Calculated properties

OH-terminated α-cristobalite SiO₂(101) with 4.9 single Si-OH groups per nm², band of the antisymmetric C-H stretch of CH3 bonded to C (12 modes per cell) at the reacting site after the step O-H* + Hf(OiPr)4 → O-Hf(OiPr)3* + iPrOH, 1.6 nm² cell / DFT (PBEsol) (remark: another conformer than in r2SCAN+rVV10; the product may have lower forms) / d_avg of the bonds involved in the stretching mode: 1.103 Å